DFT results

* CsTlPtCl3Br3 (R3m): DFT-LDA ΔH_f -1.24 eV atom⁻¹
* K5PS4Cl2 (Amm2): PET-MAD-S 1.6 (machine-learned potential) ΔH_f -1.51 eV atom⁻¹
* MoSi2-type Au2Al: GGA-PBEsol ΔH_f -0.35 eV atom⁻¹ [experiment: Au2Al (γ): formation enthalpy -104.7 kJ/mol]
* Ca2Hg3Ge (R-3m): PET-OMat-S (machine-learned potential) ΔH_f -0.30 eV atom⁻¹
* TiGeSe4 (P2/m): rVV10 ΔH_f -0.56 eV atom⁻¹
* CoNi (R-3m): GGA-PBEsol ΔH_f 0.01 eV atom⁻¹
* Nb2O5 (P21/m): GGA-PBE (remark: doubtful: it includes the strain energy of another functional's geometry) ΔH_f -2.58 eV atom⁻¹ [experiment: Nb2O5 (high-temperature form, P2/m): formation enthalpy -454 kcal/mol (298 K)]
* AuCuSn2 (R3): LAK (remark: doubtful: it includes the strain energy of another functional's geometry) ΔH_f 0.08 eV atom⁻¹
* BaGaBO3Cl2 (P63/m): GGA-PBE (remark: doubtful: it includes the strain energy of another functional's geometry) ΔH_f -2.12 eV atom⁻¹
* GeSi9 (I-4m2): LAK (remark: doubtful: it includes the strain energy of another functional's geometry) ΔH_f 0.01 eV atom⁻¹
* PbTiTa2Se8 (Cm): GGA-PBE ΔH_f -0.62 eV atom⁻¹
* ReSSe (P63mc): DFT-LDA (remark: doubtful: it includes the strain energy of another functional's geometry) ΔH_f -0.31 eV atom⁻¹